Simulation summary

crystal  symmetry  case  theory  ⁶⁹Ga nuclear quadrupole coupling eQV_zz/h [MHz]  asymmetry of the EFG tensor  local spin population from Voronoi analysis [electrons]  s-orbital spin population in the atom's PAW sphere [electrons]  site-projected net spin of p character (PAW sphere) [electrons]  integrated d spin density inside the atomic PAW sphere [electrons]
InGaZnO4  P2/m  Li on Zn's site next to N on O's site, Ga and Zn ordered in rows, charge +3, spin 1/2, on the O site with 2 Ga and 2 Zn at a mean 1.99 Å, about C1 symmetry, nucleus: Ga with 5 O at 1.84 to 2.11 Å, 2.67 Å from the atom with the most spin  HSE06  28.4  0.63  0.007  0.003  0.003  0.003